Simulation summary

Compound  Space group  Theory  Total magnetic moment per atom [μB/atom]
SrIr2ZnIn2  P6/mmm  r2SCAN  0.00
Co₂Rb₂O₅  Cmc2₁, orthorhombic  r2SCAN+U  0.00
Ce₃La₂P₄Te  R3̄m, rhombohedral  r2SCAN  0.00
SrPd2B2C  I4/mmm  r2SCAN  0.00
Mg₃Ca₃Sb₄  R3m, rhombohedral  r2SCAN  0.00
Li₂SiTeO₆  C222₁, orthorhombic  r2SCAN+rVV10  0.00
YOHF₂  Pna2₁, orthorhombic  PBE  0.00
Ca₂CsCl₅  I4/mcm, tetragonal  r2SCAN+rVV10  0.00